First-principles data

HfZrTi2Te8 (space group C2/m)
functional: HSE06+D3(BJ)
theoretical band gap: 0.00 eV

EuPtGe (space group P213)
functional: HISS
net moment: 2.34 μB/atom

Cr2Hf2C3 (space group R3m), neutral carbon vacancy (next to 3 Cr), 28-atom cell, chemical potentials of the pure elements
functional: SevenNet-l3i5 (machine-learned potential)
remark: doubtful: it relaxed to a cell whose proportions differ from the given one's by over 8%
defect formation energy: 0.51 eV

ZrRh6Ge4 (space group P-6m2), neutral germanium vacancy (9-fold site), 33 atoms/cell
functional: r2SCAN meta-GGA
density of states within about 0.4 eV of the Fermi level: 0.533 states/eV per atom

CoPt2Cu (space group P4/mmm), (110) surface, 5.7 Å film
functional: HSE06 hybrid DFT
remark: doubtful: the cells may be in different spin or electronic states, so their differences needn't come from the stated change
work function: 4.90 eV

1T-NbTe2, freestanding sheet, 4 ML
functional: MVS
work function: 4.90 eV

IrSF (space group R3m), sulfur-site antimony, 1/16 substitution
functional: HSE06+D3(BJ)
theoretical widest gap near the Fermi level: 1.878 eV
theoretical gap between filled and empty levels: 0.000 eV

Ga6PAs5 (space group Pm), gallium-site silicon (site 3 of 6), 1/12 substitution
functional: SG4
theoretical widest gap near the Fermi level: 0.384 eV
theoretical gap between filled and empty levels: 0.000 eV

Ni3Al (space group P63/mmc), (10-10) surface, 8.7 Å film
functional: mTASK
remark: doubtful
work function: 4.25 eV

MgLaSc2Pd4 (space group R-3m)
functional: PET-OMAD-S (machine-learned potential)
lowest optical phonon at the zone centre (negative if imaginary): 62.07 cm⁻¹

Bi2Sb2S3Te3 (space group P2/m), freestanding sheet, 3 ML
functional: vdW-DF-cx
remark: doubtful: the gap is so narrow that the bands may be crossed or inverted
theoretical smallest direct gap: 0.226 eV

BaMnP (space group P4/nmm), (100) surface, 9.4 Å thick layer
functional: HSE03
theoretical band gap: 0.00 eV

Ba2Au3 (space group R-3m), (11-20) surface, 11.9 Å thick layer
functional: r2SCAN meta-GGA
mean distance to the nearest neighbour: 3.087 Å
distance between the film's outermost nuclei: 9.653 Å
shortest distance between two atoms: 2.760 Å

ordered In0.75Al0.25As (space group P3m1)
functional: HISS
theoretical band gap: 1.15 eV

HfPd2Ag (space group P4/mmm), (110) surface, 7.2 Å thick layer
functional: r2SCAN+SOC
work function: 4.41 eV

Ga4Al4As7Sb (space group Cm), In substituting for Al (site 4 of 4), 1 in 8
functional: HSE06 hybrid DFT
theoretical widest gap near the Fermi level: 1.282 eV
theoretical gap between filled and empty levels: 1.282 eV

MgIrCoAl (space group F-43m)
functional: r2SCAN meta-GGA
density of states within about 0.2 eV of the Fermi level: 0.356 states/eV per atom
mean Fermi velocity: 6.913 10⁵ m/s

MgPtSn (space group F-43m), neutral tin vacancy, 24-atom cell, chemical potentials of the pure elements
functional: vdW-DF-C09
remark: doubtful: it includes the strain energy of another functional's geometry
defect formation energy: 2.94 eV

RaCaScSbO6 (space group F-43m)
functional: revTPSS
remark: doubtful
hole mass (harmonic mean over directions): 1.212 m_e

CuGa3Al2O8 (space group Imm2)
functional: DFT-LDA
theoretical widest gap near the Fermi level: 0.372 eV
theoretical gap between filled and empty levels: 0.000 eV

W3B (space group Cmcm), neutral H interstitial, 24-atom cell, B-rich
functional: BEEF-vdW
remark: doubtful: it includes the strain energy of another functional's geometry
defect formation energy: 0.35 eV

BeGeN2 (space group Pna21), (100) surface, 5.1 Å thick layer
functional: HISS
electron affinity: 2.75 eV

YRhAu2 (space group I-4m2)
functional: PET-MAD-S 1.6 (machine-learned potential)
remark: without LO-TO splitting
top optical phonon: 182 cm-1

ordered Cs0.5K0.5C (space group Pnma), (010) surface, 11.7 Å thick layer
functional: HLE17
electron affinity: 1.06 eV

M-type LuTaO4, lutetium-site silver, doped with 12.5% silver
functional: DD-r2SCANH+SOC
theoretical widest gap near the Fermi level: 4.030 eV
theoretical gap between filled and empty levels: 2.239 eV

InCu3Ni2Sn2 (space group C2/m)
functional: GGA-PBEsol
volume: 15.0 Å³/atom

ordered Si0.25Ge0.75C (space group Amm2)
functional: HSE12
theoretical band gap: 3.24 eV

Tl2PdClBr3 (space group Amm2), (010) surface, 15.2 Å film
functional: HSE06 hybrid DFT
mean distance to the nearest neighbour: 2.656 Å
distance between the film's outermost nuclei: 15.37 Å
shortest distance between two atoms: 2.308 Å

MgTa2Se2S2 (space group Pnnm)
functional: GGA-PBEsol
shear modulus (Hill average): 53.27 GPa
Young's modulus (Hill average): 132.3 GPa
highest zone-centre vibration of the computed cell: 422.3 cm⁻¹
energy of mixing from MgTa2S4 and MgTa2Se4 in the Pnnm structure: 7.105 meV/atom
Poisson's ratio (Hill average): 0.242
longitudinal speed of sound in a polycrystal: 4.530 km/s

BaHCl (space group P4/nmm)
functional: r2SCAN meta-GGA
theoretical band gap: 3.79 eV

V2Mn3Al (space group P4/mmm), (110) surface, 8.1 Å thick layer
functional: r2SCAN+rVV10
remark: doubtful
work function: 4.66 eV

HHgOF (space group P212121), oxygen-site nitrogen, 1/8 substitution
functional: rVV10
theoretical widest gap near the Fermi level: 0.580 eV
theoretical gap between filled and empty levels: 0.108 eV